Formula & Space group & Case & Functional & Volume [Å³/atom] \\
\hline
Ca2 O6 Sn1 Ta1 & P4/mmm & at 2.5 GPa & DFT (LDA) & 12 \\